First-principles data

When Na2ScSbTe4 (P2/m) is calculated with DD-PBE0, the calculated widest gap near the Fermi level is 1.374 eV and the calculated gap between filled and empty levels is 1.374 eV.